{"compound": "EuSiTeO₆", "space_group": "P312", "system": "151Eu Mössbauer spectrum", "method": "r2SCAN", "Eu Mössbauer isomer shift with respect to EuF₃ [mm/s]": -11.6, "e²qQ for Eu [mm/s]": -18.03, "electric field gradient V_zz at Eu [×10²¹ V/m²]": -14.3, "quadrupole asymmetry parameter for europium": 0.07}
{"compound": "RbPtPb", "space_group": "C2/m", "method": "r2SCAN", "number of 4p electrons per rubidium atom in filled states": 6.0, "occupied Rb 4p band center relative to the Fermi level [eV]": -12.22, "number of 5d electrons per platinum atom in filled states": 9.1, "occupied Pt 5d band center relative to the Fermi level [eV]": -2.63, "number of 6s electrons per lead atom in filled states": 1.7, "occupied Pb 6s band center relative to the Fermi level [eV]": -8.58}
{"compound": "Gd2Mo3O12", "space_group": "C2/c", "method": "r2SCAN", "Gd local moment [Bohr magnetons]": 6.88}
{"compound": "AuZr₂O₂", "space_group": "I4/mmm", "method": "r2SCAN", "CIELAB lightness L*": 71, "CIELAB a*": -1, "CIE 1976 b* coordinate": 28, "C* (CIELAB color)": 28}
{"compound": "LaMgMnSnO₆", "space_group": "Pc", "method": "r2SCAN+U", "pressure coefficient of the band gap dE_g/dP [meV/GPa]": -30.0, "calculated volume deformation potential of the band gap a_V [eV]": 4.14, "calculated dE_g^dir/d ln V [eV]": 4.14, "logarithmic volume derivative of the magnetic moment": 0.26, "bulk modulus −V(∂P/∂V) [GPa]": 138}
{"compound": "CaFeB₄", "space_group": "Cmmm", "method": "r2SCAN", "V/N [Å^3/atom]": 9.4}
{"compound": "Ca₂MnRh₄Ge₃", "space_group": "P4̄m2", "method": "r2SCAN", "mean Bader effective charge Q_B of Ca [e]": 1.43, "mean Bader effective charge Q_B of Mn [e]": 0.68, "mean Bader effective charge Q_B of Rh [e]": -0.89, "mean Bader effective charge Q_B of Ge [e]": 0.01}
{"compound": "AgNbO₃", "space_group": "Pbcm", "method": "r2SCAN", "electric field gradient V_zz at Nb [×10²¹ V/m²]": 3.56, "quadrupole asymmetry parameter for niobium": 0.94, "modulus of the niobium nuclear quadrupole coupling e²Qq/h [MHz]": 27.5, "highest nuclear quadrupole resonance frequency of niobium [MHz]": 4.25}
{"compound": "Rh₃Pt₅", "space_group": "P4/mmm", "method": "r2SCAN", "K_0 [GPa]": 256}
{"compound": "Sc5Ir2", "space_group": "C2/c", "method": "r2SCAN", "plasma frequency [eV]": 1.61, "root mean square (RMS) electron velocity on the Fermi surface [×10⁵ m/s]": 1.55, "product of resistivity and mean free path [×10⁻¹⁶ Ω m²]": 32.5, "lowest free-carrier plasma energy [eV]": 1.15, "maximum plasma frequency [eV]": 1.85, "figure of merit ρλ along the optimal transport axis [×10⁻¹⁶ Ω m²]": 23.3}
{"compound": "ordered Y₂Se₂.₅S₀.₅", "space_group": "C2/m", "method": "r2SCAN+rVV10", "mean atoms-in-molecules (AIM) basin volume for Y [Å³]": 15.2, "mean atoms-in-molecules (AIM) basin volume for Se [Å³]": 37.4, "mean atoms-in-molecules (AIM) basin volume for S [Å³]": 29.7}
{"compound": "RbBiVI6", "space_group": "P312", "method": "r2SCAN+U+rVV10", "average electron effective mass [m₀]": 1.30}
{"compound": "CaY₂P", "space_group": "R3̄m", "method": "r2SCAN+rVV10", "450 nm reflectance [%]": 24, "550 nm reflectance [%]": 32, "633 nm reflectance [%]": 41, "650 nm reflectance [%]": 43}
{"compound": "Y8Se3S4", "space_group": "C2/m", "method": "r2SCAN", "calculated band gap [eV]": 0.00}
{"compound": "YNi₃Zn₉", "space_group": "C2/m", "method": "r2SCAN", "formation energy per atom [eV atom⁻¹]": -0.29}
{"compound": "SrCo2C2", "space_group": "I4/mmm", "method": "r2SCAN", "formation energy per atom [eV atom⁻¹]": -0.01}
{"compound": "Bi₂MgSnO₆", "space_group": "P2₁/c", "method": "r2SCAN", "modulus of the magnesium nuclear quadrupole coupling e²Qq/h [MHz]": 1.93, "highest nuclear quadrupole resonance frequency of magnesium [MHz]": 0.519, "electric field gradient V_zz at Sn [×10²¹ V/m²]": 1.72, "quadrupole asymmetry parameter for tin": 0.88}
{"compound": "Ag₅Au₄In", "space_group": "C2/m", "method": "r2SCAN", "CIELAB lightness L*": 90, "CIELAB a*": 2, "CIE 1976 b* coordinate": 11, "C* (CIELAB color)": 12}
{"compound": "Cs₂HgSnCl₆", "space_group": "Fm3̄m", "method": "r2SCAN+SOC", "valence-band spin-splitting energy [meV]": 0.00, "spin-splitting parameter α of the valence band [eV Å]": 0.00, "spin-splitting energy ΔE (CB) [meV]": 0.00, "coefficient α of the linear-in-k spin splitting in the conduction band [eV Å]": 0.00}
{"compound": "Sc₃Al₃C", "space_group": "Fd3̄m", "method": "r2SCAN", "electric field gradient V_zz at Sc [×10²¹ V/m²]": -6.02, "quadrupole asymmetry parameter for scandium": 0.11, "modulus of the scandium nuclear quadrupole coupling e²Qq/h [MHz]": 32.0, "highest nuclear quadrupole resonance frequency of scandium [MHz]": 6.85, "electric field gradient V_zz at C [×10²¹ V/m²]": 0.19, "quadrupole asymmetry parameter for carbon": 0.00}
{"compound": "C21H16OS", "space_group": "P-1", "method": "r2SCAN+rVV10", "electric field gradient V_zz at O [×10²¹ V/m²]": 14.4, "quadrupole asymmetry parameter for oxygen": 0.36, "modulus of the oxygen nuclear quadrupole coupling e²Qq/h [MHz]": 8.92, "highest nuclear quadrupole resonance frequency of oxygen [MHz]": 2.61, "electric field gradient V_zz at S [×10²¹ V/m²]": -26.9, "quadrupole asymmetry parameter for sulfur": 0.65}
{"compound": "Te₄O₉", "space_group": "R3̄", "method": "r2SCAN+rVV10", "splitting of the top two valence bands [eV]": 0.02}
{"compound": "Y₂Hf₂O₅Se₂", "space_group": "I4/mmm", "method": "r2SCAN", "pressure coefficient of the band gap dE_g/dP [meV/GPa]": -12.3, "calculated volume deformation potential of the band gap a_V [eV]": 1.50, "calculated dE_g^dir/d ln V [eV]": 1.50, "bulk modulus −V(∂P/∂V) [GPa]": 122}
{"compound": "Zr₄CoAu", "space_group": "P4/mcc", "method": "r2SCAN", "N(E_F) [per eV per atom]": 0.97}